{"compound": "MgHg2ZnS4", "space_group": "I-42m", "method": "DFT-r2SCAN", "mean electron effective mass [m_e]": 0.15}